- AuNb3 [P4/mmm, #123]: r2SCAN meta-GGA average DOS within approximately ±0.2 eV of the Fermi level 0.894 states/eV per atom, Fermi velocity averaged over the Fermi surface 3.907 10⁵ m/s, directionally averaged bare plasma frequency 5.205 eV, intraband plasma frequency ωp (E ∥ ab) 4.980 eV, Drude plasma energy ħω_p along the c axis 5.630 eV, (ρλ)_avg over directions 8.881 10⁻¹⁶ Ω m²
- AlHfC2 [P4/mmm, #123]: DFT (PBEsol) average DOS within approximately ±0.2 eV of the Fermi level 0.599 states/eV per atom, Fermi velocity averaged over the Fermi surface 4.376 10⁵ m/s, Voigt–Reuss–Hill shear modulus 113.6 GPa, VRH Young's modulus 288.1 GPa, elastic stiffness coefficient c11 387.4 GPa, elastic stiffness coefficient c12 143.0 GPa
- Zn4AuZr [P6/mmm, #191], ε_biax = +0.8% in the (11-20) plane: mBEEF average DOS within approximately ±0.2 eV of the Fermi level 0.389 states/eV per atom
- CdFeRhSc [F-43m, #216]: DFT-LDA average DOS within approximately ±0.2 eV of the Fermi level 1.365 states/eV per atom, Fermi velocity averaged over the Fermi surface 1.532 10⁵ m/s, spin polarization ratio near the Fermi energy -84.11 %, Voigt–Reuss–Hill shear modulus 50.92 GPa, VRH Young's modulus 137.6 GPa, elastic stiffness coefficient c11 189.9 GPa